First-principles data

Si (space group Fd-3m), (111) cleavage through a layer of interstitial Fe, Γ_Fe = 1.95 nm⁻² (1 per 4 primitive 2D cells), cell charge q = 0, cleaved between atomic planes spaced by 2.36 Å | r²SCAN+rVV10 on r²SCAN geometries (remark: not checked against measurements; may depend on the slab's thickness; less certain, as the guest may lift the face's reconstruction) | relative shift of the relaxed separation work from the pure-crystal value -6.2 % | energy per unit cross-sectional area to cleave into two relaxed surfaces 3.10 J/m^2